Calculated properties

amorphous InGaZnO4 of low density (4.75 g/cm³), O atom (bonded to 2 In and 1 Ga; 2.55 Å from the defect) at an O vacancy holding one H (charge +1; as H on metal; the missing O was bonded to 2 In and 1 Ga; nearest metals Ga at 1.7 Å, In at 2.1 Å, Zn at 3.3 Å, In at 3.4 Å and In at 3.6 Å) by HSE06 on r2SCAN geometries (remark: such values missed their lab check; a learned potential made the glass; includes a lasting rearrangement of the glass) => quadrupole coupling C_Q of ¹⁷O 6.41 MHz